r2SCAN+rVV10 run on free-standing 2H-MoS2 monolayer containing Ru_Mo beside V_S (remark: not checked against measurements) finished: complex binding energy (neutral pair from neutral constituents, energy cost of separating the pair) = 1.63 eV